Simulation summary

Sc2Pt5Zn, (100)-oriented film, ~8 Å thick, indexed on the ordered crystal's axes, outermost Pt replaced by Ir
functional: optB86b-vdW
mean density of states in a window of roughly ±0.2 eV centred on EF: 0.538 states/eV per atom

MoRu6, (001)-oriented film, approx. thickness: 12 Å, orientation: {210} (parent cubic basis), substitution: Fe for outermost Ru
functional: N12
mean density of states in a window of roughly ±0.2 eV centred on EF: 1.177 states/eV per atom
electron spin polarization in an energy window around EF: -9.66 %
largest on-site spin moment: 2.264 μB